Calculated properties

When an O atom (bonded to 1 In and 3 Zn; 2.37 Å from the defect) at an O vacancy holding one H (charge -1; as H on metal; the missing O was bonded to 1 In, 1 Ga and 2 Zn; nearest metals Zn at 1.9 Å, Ga at 1.9 Å, In at 2.3 Å, Zn at 2.4 Å and Ga at 3.5 Å) in amorphous InGaZnO4 of low density (5.53 g/cm³) is calculated with DFT-r2SCAN (remark: not checked against measurements; a learned potential made the glass; it may ionize in a larger cell; metals trap two of the electrons, and in HSE06 such forms are almost never as stable as charge +1; without the cell's charged background, about 0.2 eV higher per unit of positive charge; with the core hole its sign may differ), the O 1s binding energy shift without final-state effects, relative to the O average in the defect-free film is 0.28 eV and the change in the atom's initial-state O 1s binding energy on introducing the defect is 0.24 eV.